According to rev-vdW-DF2, subsurface C interstitial in Ru(101̄1) (energetically most favourable site 2.15–4.3 Å into the slab, at 1.5 C atoms per square nanometre) has a C height above the topmost atoms of the clean surface of -3.12 Å, a shortest C–Ru distance of 2.01 Å and a Bader effective charge of C of -0.79 e.
According to rev-vdW-DF2, subsurface C interstitial in Mo(111) (C in its lowest-energy position at depths up to 2.15 Å, 1.9 atoms nm⁻²) has a C height above the topmost atoms of the clean surface of -2.34 Å, a shortest C–Mo distance of 2.03 Å and a Bader effective charge of C of -1.29 e.